PtPdSi4 (space group R-3m) by DFT-HSE06 -> computed E_g 0.00 eV
In2Al4P3Sb3 (space group P3m1), Si substituting for In (next to 3 P and 1 Sb), 1 in 8 by r2SCAN0 -> computed occupied-unoccupied gap 0.000 eV
tantalum niobium titanium carbide (Ta2Nb2TiC5) (space group No. 160), neutral antisite tantalum on the niobium sublattice (Ta_Nb) (site 1 of 2), 40-atom host supercell by DFT-r2SCAN -> mean outward relaxation of the nearest neighbours around the defect -0.015 angstrom, max. displacement of host atoms 0.016 angstrom
Fe1 La1 O6 Sn1 Sr1 (space group No. 7), manganese at the iron position (Mn_Fe), 1 in every 4 substituted by DD-RSH-CAM (remark: not the ground state; doubtful) -> computed maximum gap around the Fermi energy 4.214 eV
Pb8SSe3Te4 (space group R-3m), neutral H interstitial, 32-atom cell by DFT-r2SCAN -> max. displacement of host atoms 0.407 angstrom
intermetallic Ta2PtAl3 (space group No. 194) by EAM (force field) (remark: doubtful: it relaxed to a cell whose proportions differ from the given one's by over 8%) -> elastic constant C44 21.72 GPa, polycrystalline Poisson's ratio ν (Hill average) 0.403, polycrystalline P-wave velocity 4.041 km/s, polycrystalline transverse sound velocity 1.627 km/s, θ_D^el 214.0 K
platinum palladium selenide (Pt2PdSe6) (space group No. 162), ultrathin sheet, layer count 1 by r2SCAN+rVV10 -> computed E_g 1.23 eV
Pt1 S1 Si1, film with its surfaces parallel to the (100) planes, about 9 Å thick, with tellurium in place of the outermost sulfur by N12-SX -> computed E_g 0.63 eV
LaCuIn2 (space group Cmcm), (001) surface, 10.9 Å film by HISS -> WF 4.18 eV
Fe3Ga, (10-10) film, about 13 Å thick, with Co for the outermost Fe by DFT-HSE06 -> density of states N(E) averaged over approximately E_F ± 0.2 eV 0.351 states/eV per atom, DOS spin polarization near E_F -29.52 %, maximum spin magnetic moment on a single atom 2.977 Bohr magnetons
Mg6 S5 Se1 (space group No. 12) by HSE12s -> computed E_g 3.59 eV
hafnium tantalum aluminum carbide (Hf3TaAl2C2) (space group No. 156), zirconium at the hafnium position (Zr_Hf) (site 2 of 3), 1 in every 12 substituted by DFT-r2SCAN -> density of states N(E) averaged over approximately E_F ± 0.4 eV 0.310 states/eV per atom
zirconium titanium nickel germanide (ZrTi3Ni4Ge4) (space group No. 215) by DFT-HSE06 -> cell volume per atom 15.2 Å³/atom
C2 N4 Ta3 W3 (space group No. 156), oxygen at the nitrogen position (O_N) (site 3 of 4), 1 in every 16 substituted by DFT-PBEsol -> density of states N(E) averaged over approximately E_F ± 0.4 eV 0.238 states/eV per atom
rubidium titanium fluoride (Rb2TiF5) (space group No. 71), (010) slab, d_slab = 12.6 Å by r2SCAN+D3(BJ)-ATM -> density of states N(E) averaged over approximately E_F ± 0.2 eV 0.145 states/eV per atom, DOS spin polarization near E_F 100 %, maximum spin magnetic moment on a single atom 0.857 Bohr magnetons
magnesium zirconium antimonide (MgZrSb) (space group No. 129) by r2SCAN+rVV10 -> enthalpy of formation -0.65 eV/atom
chalcopyrite CuBSe2 (space group I-42d) by WC (remark: doubtful: it includes the strain energy of another functional's geometry) -> enthalpy of formation -0.09 eV/atom
KTcCl3 (space group Cc), Se substituting for Cl (site 1 of 6), 1 in 24 by DFT-PBEsol -> substitutional energy 1.11 eV
HfZrTa2Se8 (space group Cm), Br substituting for Se (site 6 of 8), 1 in 16 by rVV10 -> substitutional energy -0.40 eV
Cu4MnHgGe2Te8 (space group Amm2) by GAM -> total magnetic moment per atom 0.31 μ_B/atom
yttrium manganese aluminum sulfide (YMnAlS4) (space group No. 74), germanium at the aluminum position (Ge_Al), 1 in every 4 substituted by DFT-PBEsol (remark: not the ground state; doubtful: the moment doesn't fit the electron count, so bands are partly filled on this k-mesh) -> density of states N(E) averaged over approximately E_F ± 0.4 eV 0.182 states/eV per atom, DOS spin polarization near E_F 52.75 %, net spin magnetisation per cell 18.89 Bohr magnetons, maximum spin magnetic moment on a single atom 4.198 Bohr magnetons
L21 HfNi2Ga by DFT-HSE06 -> density of states N(E) averaged over approximately E_F ± 0.2 eV 0.484 states/eV per atom, mean Fermi velocity ⟨v_F⟩ 4.760 10⁵ m/s
As4 Bi1 La5(110) (space group No. 139), d_slab = 9.3 Å by PET-OMat-S (machine-learned potential) -> surface formation energy 0.49 J/m²
Al5SiAs2Sb4 (space group P1), close pair by DFT-HSE06 (remark: doubtful: it includes the strain energy of another functional's geometry) -> E_int of the pair (< 0 for attraction) 0.053 eV
rubidium osmium fluoride (Rb2OsF6) (space group No. 164), neutral vacancy on the rubidium sublattice (V_Rb), 27-atom host supercell by DFT-PBEsol -> density of states N(E) averaged over approximately E_F ± 0.4 eV 0.470 states/eV per atom, DOS spin polarization near E_F -99.89 %, net spin magnetisation per cell 7 Bohr magnetons
TaW3Mo (space group Fmm2) by PET-MAD-S 1.6 (machine-learned potential) -> bulk modulus 209 GPa
intermetallic NbV4Mn5(101) (space group No. 123), d_slab = 11.3 Å by DFT-HSE06 (remark: doubtful: it includes the strain energy of another functional's geometry) -> surface formation energy 3.76 J/m²
lithium niobium oxide (Li3NbO4) (space group No. 139), (100) slab, d_slab = 4.1 Å by optB88-vdW -> electron affinity χ 2.66 eV
intermetallic CoSn2 (space group No. 140), nickel at the cobalt position (Ni_Co), 1 in every 8 substituted by DFT-r2SCAN -> substitutional energy -0.42 eV
cristobalite-type GeO2(101) (space group No. 92), d_slab = 4.1 Å by DFT (LDA) -> surface formation energy 0.47 J/m²
Ba4Ti4P7N (space group I-42m) by DFT-HSE06 (remark: doubtful: it includes the strain energy of another functional's geometry) -> enthalpy of formation -1.17 eV/atom
Al8 N1 P7 (space group No. 115), neutral vacancy on the aluminum sublattice (V_Al) (next to 4 P), pure-element reservoirs, 64-atom supercell by optB88-vdW (remark: doubtful: it includes the strain energy of another functional's geometry) -> E_form 4.71 eV